Simulation summary

Formula & Space group & System & Functional & Remark & Result \\
\hline
RbBrF2 & R-3m & -0.75% biaxial strain in the (0001) plane & r²SCAN & - & volume 26.9 Å³/atom \\
W3Mo5 & Fmmm & - & r2SCAN+SOC & - & volume 15.8 Å³/atom \\
rhombohedral sodium lead tin chloride Na$_{2}$PbSnCl$_{6}$ & R3 & - & PBEsol+D3 & - & lowest optical phonon at the zone centre (negative if imaginary) 49.36 cm⁻¹ \\
trigonal intermetallic Pd$_{3}$AgCu$_{2}$ & P$\bar{3}$m1 & - & PET-OMat-S (machine-learned potential) & without LO-TO splitting & highest zone-center phonon 233 cm-1 \\
tetragonal intermetallic Pt$_{8}$Ag & I4/mmm & - & EAM (force field) & - & elastic constant C44 79.40 GPa; Poisson's ratio (Hill average) 0.391; longitudinal speed of sound in a polycrystal 4.165 km/s; transverse speed of sound in a polycrystal 1.761 km/s; elastic Debye temperature 240.0 K \\
rhombohedral AsCrF$_{6}$ & R$\bar{3}$ & - & r2SCAN+rVV10 & - & hole mass (harmonic mean over directions) 3.188 m_e; largest spin moment on one atom 2.551 μB \\
BaPd2P4 & I4/mmm & - & WC & - & calculated band gap 0.00 eV \\
orthorhombic indium gallium aluminum arsenide In$_{3}$GaAlAs$_{5}$ & Imm2 & - & r²SCAN & - & electron effective mass 0.04 m_e \\